DFT results

When Pb9TiO11 (P4) is calculated with r2SCAN+rVV10, the V/N is 18.1 Å³/atom. When MnV2Si6 (C222) is calculated with r2SCAN, the V/N is 12.1 Å³/atom.